Task: estimate the PET-OMAD-S (machine-learned potential) result for ZrIn₃Y₃Te₈ (space group R3̄m, no. 166).
Answer: lowest ω_opt(Γ) (< 0 if imaginary) 40.26 cm^-1

Task: estimate the r²SCAN result for CuPd₂Pt (space group Cmmm, no. 65).
Answer: cell volume per atom 14.2 Å^3/atom

Q: What does rSCAN give for RhTiHf₂ (space group P4/mmm, no. 123)?
A: The mean density of states in a window of roughly ±0.2 eV centred on E_F is 1.154 states/eV per atom.

Q: What does r²SCAN give for ZrVC (space group C2/m)?
A: The electron-phonon coupling constant λ is 0.353 and the electron mean free path at 300 K is 4.631 nm.